First-principles data

compound; space group; functional; enthalpy of formation [eV atom⁻¹]
Zn3GeS4; Pmm2; SevenNet-l3i5 (machine-learned potential); -0.57